DFT results

the silver gallium aluminum oxide Ag₂GaAlO₄ in P3̄m1 (bands: hse06, direction: fastest, kelvin: 300, field: 300, length: 50, alpha: 0.34) was studied in ensemble Monte Carlo (on r2SCAN's valleys corrected by HSE06, with an input set by hand) (remark: with an input chosen by hand), where its mean velocity of electrons over their first 50 nm at 300 kV/cm equals 2.77 10⁷ cm/s and its electron mobility along the field by Monte Carlo equals 410 cm²/(V s).

Within ensemble Monte Carlo (on r2SCAN's valleys corrected by HSE06), inverse spinel Mg2SnO4 in Imma is found to have a mean velocity of electrons over their first 50 nm at 300 kV/cm of 1.77 10⁷ cm/s and a drift velocity of electrons at 300 kV/cm of 1.83 10⁷ cm/s.

the calcium zinc nitride CaZn₂N₂ in P3̄m1 was studied in ensemble Monte Carlo (on r2SCAN's valleys corrected by HSE06), where its mean velocity of electrons over their first 50 nm at 300 kV/cm equals 3.49 10⁷ cm/s and its drift velocity of electrons at 300 kV/cm equals 1.57 10⁷ cm/s.